DFT results

bare alpha-Al$_2$O$_3$ (0001), S atom (in F3S; bonded to 3 F, and to O of the surface) of reacted SF4 (split into F3S (on O) and F (on Al)), areal coverage of 0.73 per square nanometer by r2SCAN on r2SCAN+rVV10 geometries (remark: other products may be lower; less sure, as electrons probably drifted into a level that the hole pulls down) -> Bader charge of S (with the core hole, counting its charge) 2.11 e, adsorbate's gain of Bader electrons with the core hole (which overstates the charge transfer) 0.53